First-principles data

Formula, Space group, Case, Theory, "Closest boron–tellurium distance, charge state 0 [Å]", off-center displacement of B (charge state 0) [Å]
BiSbTe3, #10, "B_Sb, chemically ordered alloy", r²SCAN+rVV10, 2.18, 1.28